Simulation summary

Formula, Space group, Theory, Formation energy per atom [eV per atom]
RhCu3Ga3, P63/m, PET-MAD-S 1.6 (machine-learned potential), -0.26
monoclinic InGa3Al2N4P2, "C2, no. 5", r2SCAN, -0.53
orthorhombic La4Sc4Ge4CN, "Cmmm, no. 65", r2SCAN, -1.18
monoclinic Hf2Te, "C2/m, no. 12", r2SCAN, -0.56